Calculated properties

PBEsol predicts that Hg5 S2 Te4 Zn1 in P3m1 has an atomic volume of 30 Å³/atom. PET-OMAD-S (machine-learned potential) gives Ag4Al in Immm (at 5 GPa) (remark: without LO-TO splitting) a highest phonon wavenumber at q = 0 (without LO–TO splitting) of 234 cm^-1. LDA predicts that PbBrI in R-3m (-2% biaxial strain in the (0001) plane) has a lowest zone-centre optic mode frequency (negative when imaginary) of 17.58 cm^-1. PBEsol predicts that gallium antimonate in P2/c has a formation energy from the elements of -1.6 eV per atom.